First-principles data

Ti2N (P4/mmm) by r2SCAN → net magnetization 0.00 μB per atom
C11b Zr2Pd, (103)-oriented surface, slab: large by RPBE → DFT (RPBE) adsorption energy for O* -3.30 eV, RPBE-calculated adsorption energy E_ads for CO -2.73 eV, difference in adsorption energy (O minus CO) calculated with the RPBE functional -0.574 eV
Na2Ba2Mg15 (R-3m), (12-32) surface by r²SCAN+rVV10 → surface energy γ 0.74 J m-2
L21 ScCu2Al by r2SCAN → equilibrium crystal shape (ECS) elongation 1, equilibrium morphology flatness 1, area fraction of the dominant facet family in the Wulff shape 49 %, surface energy weighted by Wulff facet area fractions 1.661 J m-2, nanoparticle formation energy (size 5 nm) -0.247 eV atom⁻¹, sphericity of the Wulff shape 0.97